Q: What does GGA-PBEsol give for a neutral aluminum-site vacancy in CuPt-ordered In<sub>0.5</sub>Al<sub>0.5</sub>P [#160] (supercell of 28 atoms)?
A: The mean outward displacement of first-shell atoms from the defect site is -0.662 angstrom and the largest host-atom relaxation distance is 2.197 angstrom.

Q: What does GGA-PBE give for neutral vanadium on the niobium site in rhombohedral VNbC<sub>2</sub> [#166] (supercell of 28 atoms)?
A: The mean outward displacement of first-shell atoms from the defect site is -0.046 angstrom and the largest host-atom relaxation distance is 0.065 angstrom.

Q: What does GGA-PBE give for neutral silicon on the germanium site in rhombohedral ordered CoGe<sub>0.25</sub>Si<sub>0.75</sub> [#146] (supercell of 32 atoms)?
A: The mean outward displacement of first-shell atoms from the defect site is -0.027 angstrom and the largest host-atom relaxation distance is 0.037 angstrom.

Task: estimate the GGA-PBEsol result for a neutral aluminum-site vacancy (site 3 of 3) in trigonal InGa<sub>2</sub>Al<sub>3</sub>N<sub>6</sub> [#156] (supercell of 36 atoms).
Answer: mean outward displacement of first-shell atoms from the defect site 0.318 angstrom and largest host-atom relaxation distance 0.335 angstrom

Q: What does GGA-PBE give for neutral manganese on the nickel site in cubic Ni<sub>2</sub>MnIn [#225] (supercell of 32 atoms)?
A: The mean outward displacement of first-shell atoms from the defect site is 0.055 angstrom and the largest host-atom relaxation distance is 0.059 angstrom.

Q: What does GGA-PBE give for a neutral selenium-site vacancy (next to 1 Cd and 3 Hg) in trigonal ordered Cd<sub>0.5</sub>Hg<sub>0.5</sub>Se [#156] (supercell of 36 atoms)?
A: The mean outward displacement of first-shell atoms from the defect site is -0.103 angstrom and the largest host-atom relaxation distance is 1.753 angstrom.

Q: What does GGA-PBE give for a neutral Si vacancy (next to 4 Si) in GeSi7 [P-43m] (32-atom cell)?
A: The mean outward displacement of first-shell atoms from the defect site is -0.291 angstrom and the largest host-atom relaxation distance is 0.448 angstrom.

Task: estimate the GGA-PBE result for a neutral Nb-on-Ta antisite in TaNbN2 [Amm2] (under +3% of biaxial strain in the (11-20) plane, 32-atom cell).
Answer: mean outward displacement of first-shell atoms from the defect site 0.015 angstrom and largest host-atom relaxation distance 0.020 angstrom

Task: estimate the GGA-PBEsol result for a neutral Mn vacancy in K6MnO4 [P63mc] (44-atom cell).
Answer: mean outward displacement of first-shell atoms from the defect site 0.425 angstrom and largest host-atom relaxation distance 1.328 angstrom

Task: estimate the GGA-PBEsol result for a neutral In-on-Ga antisite in ZnInGaO4 [R3m] (28-atom cell).
Answer: mean outward displacement of first-shell atoms from the defect site 0.127 angstrom and largest host-atom relaxation distance 0.160 angstrom

Q: What does GGA-PBE give for neutral gallium on the aluminum site in rhombohedral ordered Ga<sub>0.5</sub>Al<sub>0.5</sub>P [#160] (supercell of 28 atoms)?
A: The mean outward displacement of first-shell atoms from the defect site is 0.005 angstrom and the largest host-atom relaxation distance is 0.006 angstrom.

Q: What does GGA-PBE give for a neutral silicon-site vacancy (next to 2 Ge and 2 Si) in monoclinic GeSi<sub>2</sub> [#12] (supercell of 36 atoms)?
A: The mean outward displacement of first-shell atoms from the defect site is -0.193 angstrom and the largest host-atom relaxation distance is 0.268 angstrom.